DFT results

monoclinic Ti15CrSi16 (space group No. 8), Cr at infinite dilution / r²SCAN / enthalpy of solution of the dopant: 0.30 eV / E_sol(dopant) at the solubility limit: 0.84 eV / ΔV per solute atom: -2.2 Å³ / solute-vacancy binding energy: 0.25 eV
Ti15ReSi16 (space group Cm), dilute Re solute / r²SCAN / enthalpy of solution of the dopant: 0.24 eV / E_sol(dopant) at the solubility limit: 1.19 eV / ΔV per solute atom: -4.2 Å³ / solute-vacancy binding energy: 0.51 eV
cubic ZrTi16Fe15 (space group No. 225), Zr at infinite dilution / r²SCAN (remark: with the Zr on Ti) / enthalpy of solution of the dopant: 0.66 eV / E_sol(dopant) at the solubility limit: 0.76 eV / ΔV per solute atom: 6.3 Å³ / solute-vacancy binding energy: 0.28 eV
monoclinic ordered W0.9375Mo0.0625B (space group No. 5), Mo at infinite dilution / r²SCAN / enthalpy of solution of the dopant: -0.71 eV / E_sol(dopant) at the solubility limit: 0.09 eV / ΔV per solute atom: -0.1 Å³ / solute-vacancy binding energy: -0.07 eV
Hf24GaGe15 (space group Imm2), dilute Ga solute / r²SCAN / enthalpy of solution of the dopant: -0.60 eV / E_sol(dopant) at the solubility limit: 0.10 eV / ΔV per solute atom: 0.7 Å³ / solute-vacancy binding energy: -0.33 eV
orthorhombic Y20Si11Bi (space group No. 38), Bi at infinite dilution / r²SCAN / enthalpy of solution of the dopant: -2.24 eV / E_sol(dopant) at the solubility limit: 0.19 eV / ΔV per solute atom: 11.4 Å³ / solute-vacancy binding energy: 0.00 eV
triclinic Nb48NiSi15 (space group No. 1), Ni at infinite dilution / r²SCAN / enthalpy of solution of the dopant: -0.01 eV / E_sol(dopant) at the solubility limit: 0.70 eV / ΔV per solute atom: -2.0 Å³ / solute-vacancy binding energy: 0.05 eV
monoclinic Ir16Si15Sb (space group No. 8), Sb at infinite dilution / r²SCAN / enthalpy of solution of the dopant: 0.38 eV / E_sol(dopant) at the solubility limit: 0.80 eV / ΔV per solute atom: 8.4 Å³ / solute-vacancy binding energy: 0.48 eV
Ir16SnSi15 (space group Cm), dilute Sn solute / r²SCAN / enthalpy of solution of the dopant: 0.37 eV / E_sol(dopant) at the solubility limit: 0.58 eV / ΔV per solute atom: 7.7 Å³ / solute-vacancy binding energy: 0.45 eV
cubic W15Mo16Mn (space group No. 216), Mn at infinite dilution / r²SCAN (remark: with the Mn on Mo) / enthalpy of solution of the dopant: 0.41 eV / E_sol(dopant) at the solubility limit: 0.41 eV / ΔV per solute atom: -1.9 Å³ / solute-vacancy binding energy: 0.01 eV
YHf15N8 (space group Imm2), dilute Y solute / r²SCAN / enthalpy of solution of the dopant: 0.74 eV / E_sol(dopant) at the solubility limit: 0.87 eV / ΔV per solute atom: 6.0 Å³ / solute-vacancy binding energy: -0.02 eV
monoclinic Ti16GaSi31 (space group No. 5), Ga at infinite dilution / PBEsol / enthalpy of solution of the dopant: 0.35 eV / E_sol(dopant) at the solubility limit: 0.47 eV / ΔV per solute atom: 3.3 Å³ / solute-vacancy binding energy: 0.29 eV
cubic ordered Ta3W0.875Mo0.125 (space group No. 225), Mo at infinite dilution / r²SCAN (remark: with the Mo on Ta) / enthalpy of solution of the dopant: -0.49 eV / E_sol(dopant) at the solubility limit: -0.03 eV / ΔV per solute atom: -2.5 Å³
monoclinic Ti15OsSi16 (space group No. 8), Os at infinite dilution / r²SCAN / enthalpy of solution of the dopant: 0.57 eV / E_sol(dopant) at the solubility limit: 1.71 eV / ΔV per solute atom: -3.9 Å³ / solute-vacancy binding energy: 0.62 eV
Nb48InSi15 (space group P1), dilute In solute / r²SCAN / enthalpy of solution of the dopant: 0.92 eV / E_sol(dopant) at the solubility limit: 1.26 eV / ΔV per solute atom: 9.4 Å³ / solute-vacancy binding energy: 0.17 eV